DFT results

We ran BLYP on indium replacing molybdenum (InMo) in Mo3S4 (space group R-3) (on 1 of 12 sublattice sites) (remark: doubtful: it includes the strain energy of another functional's geometry) and found that its substitution energy E_sub is 2.16 eV. We ran DFT (PBEsol) on Y substituting for Pd in Pd2In3 (space group P-3m1) (16.7% Y) and found that its electronic DOS in a window of about ±0.4 eV centered on the Fermi energy is 0.407 states/eV per atom.